- clean tungsten (110) surface, MoCl5 adsorbed on a full inhibitor layer of bis(dimethylamino)dimethylsilane (bound by SiMe2(NMe2)2 → SiC4H12N* + C2H6N*; 1.3 per nm²), lateral cell area: 1.48 nm²: rev-vdW-DF2//r2SCAN+rVV10 (remark: not checked against measurements; the adsorbed precursor is ionized, so this holds only at about one per cell) non-dissociative adsorption energy (negative if bound) -1.63 eV
- gas-phase dissociative electron attachment e⁻ + NiMe → Ni + CH3⁻: ωB97M-V//ωB97X-D3(BJ) (remark: not checked against measurements; the double hybrid and the other functionals disagree) thermochemical threshold Eth(0 K) 2.57 eV